DFT results

[HSE06 on r2SCAN geometries] amorphous In-Ga-Zn oxide (In:Ga:Zn = 2:2:1), O atom (bonded to 2 In and 2 Zn at 1.96 to 2.20 Å), defect-free, quenched sample 6 (remark: such values missed their lab check; a learned potential made the glass): quadrupole coupling C_Q of ¹⁷O = 2.09 MHz
[HSE06 on r2SCAN geometries] amorphous InGaZnO_x (In/Ga/Zn molar ratio 1/3/6), O atom (bonded to 2 In and 2 Zn; 3.97 Å from the defect) at an O vacancy (charge 0; the missing O was bonded to 1 Ga and 3 Zn; nearest metals Zn at 1.5 Å, Ga at 1.5 Å, Zn at 2.0 Å, Zn at 2.3 Å and Zn at 3.4 Å) (remark: such values missed their lab check; a learned potential made the glass): quadrupole coupling C_Q of ¹⁷O = -2.75 MHz
[HSE06 on r2SCAN geometries] amorphous indium-zinc oxide (5:1 In:Zn), O atom (bonded to 4 In; to 3 In without the defect; 2.52 Å from the defect) at interstitial H (charge -1; as H on metal; nearest metals In at 1.9 Å, In at 1.9 Å, In at 2.1 Å, In at 3.0 Å and In at 3.2 Å) (remark: such values missed their lab check; a learned potential made the glass; usually not the lowest form at this charge): quadrupole coupling C_Q of ¹⁷O = 2.93 MHz
[HSE06 on r2SCAN geometries] amorphous InGaZnO4 of low density (4.75 g/cm³), O atom (bonded to 2 Ga and 1 Zn; 2.99 Å from the defect) at an O vacancy holding one H (charge +1; as H on metal; the missing O was bonded to 1 Ga and 3 Zn; nearest metals Ga at 1.7 Å, Zn at 2.0 Å, Zn at 2.3 Å, Zn at 2.6 Å and Ga at 3.8 Å) (remark: such values missed their lab check; a learned potential made the glass): quadrupole coupling C_Q of ¹⁷O = 3.92 MHz